Simulation summary

formula, symmetry, system, functional, remark, density of states within about 0.2 eV of the Fermi energy [states/eV per atom]
tetragonal Pt₅Au intermetallic, P4/mmm, -, LDA, -, 1.431
ThCr2Si2-type LaNi₂As₂, -, -, LDA, -, 0.415
orthorhombic V₅Ni intermetallic, Cmmm, under an applied pressure of 1.5 GPa, r2SCAN, -, 1.167
rhombohedral potassium erbium telluride (KErTe₂), R-3m, -, PBEsol, doubtful, 1.667